Calculated properties

Crystal, Theory, Remark, Result
the reaction MoCl5* + AlH3* → AlH3Cl* + MoCl4* on Mo(110), harmonic transition-state theory on rev-vdW-DF2, "this method missed its lab check on barriers; a bond is so stretched that an adsorbate may be little more than its pieces; only an estimate, as no saddle converged", "log10 of the backward rate constant in s⁻¹ (300 °C, per site at unit coverages) 0.8"
SiH(CH3)3* → SiH(CH3)2* + CH3* on Ru(0001), harmonic transition-state theory on RPBE//rev-vdW-DF2, it probably has a faster way to split, "log10 of the backward rate constant in s⁻¹ (300 °C, per site at unit coverages) -11.8; log10 of the reaction probability per collision from the gas (300 °C) -21.2"